Simulation summary

Within r²SCAN + spin-orbit coupling, MgKHBr₂ (space group #123) is found to have a valence spin splitting of 0.00 meV, a valence spin splitting coefficient α of 0.00 eV Å, a conduction spin splitting of 0.00 meV and a conduction spin splitting coefficient α of 0.00 eV Å.
C16H17NO4S2 (space group P-1) was studied in r²SCAN+rVV10, where its electrons per atom (filled shells, N 2p) equals 3.2, its band centre from the valence band top (filled shells, N 2p) equals -5.64 eV, its electrons per atom (filled shells, S 3p) equals 4.1 and its band centre from the valence band top (filled shells, S 3p) equals -2.22 eV.
Within r2SCAN, Pd₅Se₂ (space group #15) is found to have a field gradient Vzz (Se) of 2.23 ×10²¹ V/m² and a field gradient's asymmetry (Se) of 0.57.
PtRhNb₂ (space group #139) was studied in r2SCAN, where its volume equals 15.9 Å³/atom.